{"formula": "Mg4In3Ga2", "sg": "C2/m", "case": "neutral In vacancy (next to 3 Ga, 2 In and 7 Mg), 36-atom cell", "xc": "r2SCAN", "DOS near E_F (about ±0.4 eV) [states/eV per atom]": 0.369}
{"formula": "LaYCu2", "sg": "Fm-3m, #225", "case": "substitutional Co on the Cu site (Co_Cu), on 1 of 16 sublattice sites", "xc": "r2SCAN+rVV10+SOC", "DOS near E_F (about ±0.4 eV) [states/eV per atom]": 0.746}
{"formula": "MnIrCoPb", "sg": "Imm2", "xc": "PBEsol", "cell volume per atom [Å^3/atom]": 15.0}
{"formula": "SnS2", "sg": "Fd-3m, #227", "experiment": "SnS2 (P-3m1): bulk modulus 27.9 GPa", "xc": "MACE-MPA-0 (machine-learned potential)", "bulk modulus [GPa]": 42}
{"formula": "LaAgZn2", "sg": "Fm-3m, #225", "case": "neutral vacant Zn site (Va_Zn), supercell size: 32 atoms", "xc": "HSEsol", "DOS near E_F (about ±0.4 eV) [states/eV per atom]": 0.427}
{"formula": "(11-20)-oriented RbScHgBr6 surface", "sg": "P312, #149", "case": "d_slab = 14.1 Å", "xc": "r2SCAN+D3(BJ)", "electron affinity (EA) [eV]": 4.58}
{"formula": "(001)-oriented PdSnS surface", "sg": "P2_13, #198", "case": "d_slab = 12.2 Å", "xc": "HSE06", "γ_surf [J/m²]": 0.60}
{"formula": "Pt2Cu13", "sg": "P-1", "xc": "PBEsol", "remark": "without LO-TO splitting", "top zone-centre optical mode [cm⁻¹]": 247}
{"formula": "CdAs2", "sg": "P4_12_12, #92", "experiment": "CdAs2 (tetragonal, I4122): density 5.8 g/cm³", "xc": "HSE06", "lattice parameter a [Å]": 5.645, "length of lattice vector c [Å]": 20.76, "D_calc [g cm⁻³]": 5.267, "avg. NN distance r_NN [Å]": 2.484, "smallest interatomic separation [Å]": 2.399}
{"formula": "Ca2LaAu2", "case": "(101) film, thickness t ≈ 8 Å (ordered-cell indices), Sr substitution at the outermost Ca sites", "xc": "rMS-RPBEl", "work function φ [eV]": 2.53}
{"formula": "Tl2Cr2PbO8", "sg": "R-3m", "case": "Ge substituting for Cr, 1 in 4", "xc": "r2SCAN+rVV10", "substitution energy E_sub [eV]": 4.44}
{"formula": "CaPd3Bi", "sg": "Imma, #74", "case": "neutral Bi-on-Ca antisite defect (Bi_Ca), 30-atom cell, chemical potentials of the pure elements", "xc": "r2SCAN", "defect formation enthalpy ΔH_f [eV]": 1.69}
{"formula": "Sn2TaSe6", "sg": "R-3, #148", "xc": "rev-vdW-DF2", "cell volume per atom [Å^3/atom]": 25.6}
{"formula": "Fe3Co2Si3", "sg": "Cmmm", "xc": "PET-OMat-S (machine-learned potential)", "bulk modulus [GPa]": 207}
{"formula": "ordered K0.5Na0.5InI2", "sg": "P2/m, #10", "xc": "HSE06", "lattice parameter a [Å]": 8.498, "b lattice parameter [Å]": 4.898, "length of lattice vector c [Å]": 8.565}
{"formula": "(11-20)-oriented LaFe surface", "sg": "R-3m, #166", "case": "d_slab = 3.9 Å", "xc": "r2SCAN", "remark": "doubtful", "γ_surf [J/m²]": 0.99}
{"formula": "Sr2Pt4NiGe3", "sg": "P-4m2, #115", "case": "substitutional Ga on the Pt site (Ga_Pt) (site 2 of 3), 12.5% Ga substitution", "xc": "HSE06", "DOS near E_F (about ±0.4 eV) [states/eV per atom]": 0.487}
{"formula": "V2CdBr6", "sg": "C2/m", "case": "sheet, 1 layer", "xc": "rVV10", "remark": "not the ground state", "ionisation energy [eV]": 4.88}
{"formula": "CaMgF4", "case": "(001) film, thickness t ≈ 8 Å (ordered-cell indices), H substitution at the outermost F sites", "xc": "HSEsol", "calculated energy gap [eV]": 5.62}
{"formula": "LiRuBi2O6", "sg": "P2_1/c, #14", "xc": "MGGAC", "remark": "not the ground state", "max. atomic spin moment m_s [μB]": 2.045}
{"formula": "(11-20)-oriented Li2TiN2 surface", "sg": "P-3m1, #164", "case": "d_slab = 6.1 Å", "xc": "PET-OMat-S (machine-learned potential)", "γ_surf [J/m²]": 1.29}
{"formula": "(101)-oriented RhGa4 surface", "sg": "P-42_1c, #114", "case": "d_slab = 7.9 Å", "xc": "LDA", "remark": "doubtful", "DOS near E_F (about ±0.2 eV) [states/eV per atom]": 0.256}
{"formula": "ordered In1.5Al0.5Se3", "sg": "Cm, #8", "xc": "r2SCAN+D3(BJ)", "calculated largest spacing between adjacent energy levels near the Fermi level [eV]": 0.689, "calculated HOMO-LUMO gap [eV]": 0.689}
{"formula": "CuMnSeTe", "sg": "Cm, #8", "case": "neutral vacant Mn site (Va_Mn), 32-atom cell, chemical potentials of the pure elements", "xc": "PBEsol", "defect formation enthalpy ΔH_f [eV]": 1.14}